Computed values

Crystal	Space group	Case	Theory	Remark	Result
TiHf2Ga intermetallic	P4/mmm	on the lattice of TiNb2Ga	r²SCAN	doubtful	mean magnitude of the group velocity on the Fermi surface 2.378 10⁵ m/s
lutetium cobalt carbide LuCoC2	Amm2	+0.75% shear strain between [001] and [010]	r²SCAN	doubtful	mean magnitude of the group velocity on the Fermi surface 2.514 10⁵ m/s
NiAs-type ScTe	P63/mmc	+3% uniaxial strain along [11-20], other dimensions held	r²SCAN	doubtful	mean magnitude of the group velocity on the Fermi surface 2.802 10⁵ m/s
omega-phase titanium	-	+1.2% uniaxial strain along [1-100]	HSE06	-	mean magnitude of the group velocity on the Fermi surface 2.209 10⁵ m/s; strain energy Es 1.243 meV/atom; uniaxial stress σ (positive in tension) 2.200 GPa
In2SnPb	I-4m2	-2% uniaxial strain along [010]	PBEsol+D3(BJ)	doubtful	mean magnitude of the group velocity on the Fermi surface 9.699 10⁵ m/s
PdAu3	I4/mmm	-	r²SCAN	doubtful	mean magnitude of the group velocity on the Fermi surface 10.27 10⁵ m/s
AgGaSn2 intermetallic	P4/mmm	-	r2SCAN+rVV10+SOC	doubtful	mean magnitude of the group velocity on the Fermi surface 9.307 10⁵ m/s
Hf2MnRh intermetallic	P4/mmm	+1.6% uniaxial strain along [110], other dimensions held	HSE06	doubtful	mean magnitude of the group velocity on the Fermi surface 4.702 10⁵ m/s
BaCa2Mg	Fm-3m	-	AM05+SOC	doubtful	mean magnitude of the group velocity on the Fermi surface 3.353 10⁵ m/s
Pd3Au	Pmm2	-	HSE06	doubtful	mean magnitude of the group velocity on the Fermi surface 3.214 10⁵ m/s
AuSn2In intermetallic	I4/mmm	-	mBEEF	doubtful	mean magnitude of the group velocity on the Fermi surface 11.67 10⁵ m/s
hcp elemental rhodium	-	-	MN15-L	doubtful	mean magnitude of the group velocity on the Fermi surface 3.889 10⁵ m/s